DFT results

Mn2Ru5RhGa4 [Cm] | DFT (PBEsol) (remark: not the ground state) | shortest Ru nearest-neighbour distance: 2.521 Å | longest Ru bond length in the first coordination shell: 2.997 Å